Simulation summary

formula  system  theory  remark  result
transition state in the aqueous cleavage of the Si-Si bond of SiH3-SiH3 (a cluster model of silicon) by HF  1 further explicit water, etchant at 1 mol/L, direct path with no adduct; at this point: Si-F forms, Si-Si breaks and 2 H transfers  ωB97M-V/SMD//B3LYP-D4  a structure keeps a stray imaginary mode  Wiberg bond index of the Si–Si bond to the leaving group 0.74; intrinsic atomic orbital (IAO) charge on the Si center 0.76 e; q_IAO(leaving Si) 0.08 e; forming-bond Si–F Wiberg index 0.38
the second intermediate in the aqueous oxidation of the Si-Si bond of SiF3-SiF3 (a cluster model of silicon) by peracetic acid  3 further explicit waters, etchant at 1 mol/L, multistep oxidation; at this point: with the bond whole  ωB97M-V/SMD//B3LYP-D4  -  Wiberg bond index of the Si–Si bond to the leaving group 0.79; intrinsic atomic orbital (IAO) charge on the Si center 1.56 e; q_IAO(leaving Si) 1.60 e
aqueous SiF3-SiH2BH3⁻  reactant, before attack at the bond written as a dash  ωB97M-V/SMD//B3LYP-D4  continuum solvation is poor at so high a charge  Wiberg bond index of the Si–Si bond to the leaving group 0.93; intrinsic atomic orbital (IAO) charge on the Si center 1.64 e; q_IAO(leaving Si) 0.29 e; E_HOMO -9.076 eV; E_LUMO (possibly a diffuse state) 0.891 eV
second transition state in the aqueous oxidation of the Si-Si bond of Si(OH)3-Si(OH)3 (a cluster model of silicon) by H2O2  3 further explicit waters, etchant at 1 mol/L, multistep oxidation; at this point: Si-O forms, Si-Si breaks, O-O breaks and 2 H transfers  ωB97M-V/SMD//B3LYP-D4  -  Wiberg bond index of the Si–Si bond to the leaving group 0.60; intrinsic atomic orbital (IAO) charge on the Si center 1.55 e; q_IAO(leaving Si) 1.45 e
first transition state in the aqueous oxidation of the Si-Si bond of Si(SiH3)3-SiH3 (a cluster model of silicon) by H2O2 with NH3  3 further explicit waters, etchant at 1 mol/L, its parts already together, multistep oxidation; at this point: Si-O forms  ωB97M-V/SMD//B3LYP-D4  the vibrations don't confirm a saddle  Wiberg bond index of the Si–Si bond to the leaving group 0.97; intrinsic atomic orbital (IAO) charge on the Si center -0.17 e; q_IAO(leaving Si) 0.47 e
the first transition state in the aqueous oxidation of the Si-Si bond of SiF2-Si on an edge of a ten-atom cage cut from silicon and capped with H, as on a (100) face (a cluster model of silicon) by H2O2 with HCl  3 further explicit waters, etchant at 1 mol/L, its parts already together, multistep oxidation; at this point: Si-O forms and H transfer  ωB97M-V/SMD//B3LYP-D4  -  Wiberg bond index of the Si–Si bond to the leaving group 0.90; intrinsic atomic orbital (IAO) charge on the Si center 1.19 e; q_IAO(leaving Si) -0.03 e; forming-bond Si–O Wiberg index 0.36
the transition state in the aqueous oxidation of the Si-Si bond of SiH3-SiH3 (a cluster model of silicon) by H2O2 with H3O⁺  3 further explicit waters, etchant at 1 mol/L, its parts already together, one-step oxidation; at this point: 2 Si-O bonds form, Si-Si breaks, O-O breaks and 2 H transfers  ωB97M-V/SMD//B3LYP-D4  -  Wiberg bond index of the Si–Si bond to the leaving group 0.83; intrinsic atomic orbital (IAO) charge on the Si center 0.35 e; q_IAO(leaving Si) 0.57 e; forming-bond Si–O Wiberg index 0.12
the second transition state in the aqueous oxidation of the Si-Si bond of SiH(OH)2-SiH3 (a cluster model of silicon) by peracetic acid with HF  3 further explicit waters, etchant at 1 mol/L, its parts already together, multistep oxidation; at this point: H transfer  ωB97M-V/SMD//B3LYP-D4  -  Wiberg bond index of the Si–Si bond to the leaving group 0.91; intrinsic atomic orbital (IAO) charge on the Si center 1.20 e; q_IAO(leaving Si) 0.29 e
intermediate in the aqueous oxidation of the Si-Si bond of Si(OH)-Si at a corner of a ten-atom cage cut from silicon and capped with H, as on a (111) face (a cluster model of silicon) by H2O2 with F⁻  3 further explicit waters, etchant at 1 mol/L, its parts already together, multistep oxidation; at this point: adduct  ωB97M-V/SMD//B3LYP-D4  -  Wiberg bond index of the Si–Si bond to the leaving group 0.87; intrinsic atomic orbital (IAO) charge on the Si center 0.78 e; q_IAO(leaving Si) 0.14 e
the second transition state in the aqueous oxidation of the Si-Si bond of Si(OH)F-Si on an edge of a ten-atom cage cut from silicon and capped with H, as on a (100) face (a cluster model of silicon) by H2SO5  3 further explicit waters, etchant at 1 mol/L, its parts already together, multistep oxidation; at this point: Si-O forms, Si-Si breaks, O-O breaks and H transfer  ωB97M-V/SMD//B3LYP-D4  -  Wiberg bond index of the Si–Si bond to the leaving group 0.74; intrinsic atomic orbital (IAO) charge on the Si center 1.24 e; q_IAO(leaving Si) 0.00 e
the intermediate in the aqueous cleavage of the Si-Si bond of SiF3-SiH2F (a cluster model of silicon) by HF  3 further explicit waters, etchant at 1 mol/L, associative path; at this point: adduct  ωB97M-V/SMD//B3LYP-D4  -  Wiberg bond index of the Si–Si bond to the leaving group 0.83; intrinsic atomic orbital (IAO) charge on the Si center 1.64 e; q_IAO(leaving Si) 0.76 e; WBI of the newly formed Si–O bond 0.34
Si(OH)₃–SiH₂PH₂ in an aqueous environment  reactant, before attack at the bond written as a dash  ωB97M-V/SMD//B3LYP-D4  -  Wiberg bond index of the Si–Si bond to the leaving group 0.87; intrinsic atomic orbital (IAO) charge on the Si center 1.57 e; q_IAO(leaving Si) 0.27 e; E_HOMO -9.053 eV; E_LUMO (possibly a diffuse state) 0.710 eV
intermediate in the aqueous oxidation of the Si-Si bond of SiH(SiH3)(OH)-SiH3 (a cluster model of silicon) by H2O2 with F⁻  3 further explicit waters, etchant at 1 mol/L, its parts already together, multistep oxidation; at this point: adduct  ωB97M-V/SMD//B3LYP-D4  -  Wiberg bond index of the Si–Si bond to the leaving group 0.93; intrinsic atomic orbital (IAO) charge on the Si center 0.71 e; q_IAO(leaving Si) 0.32 e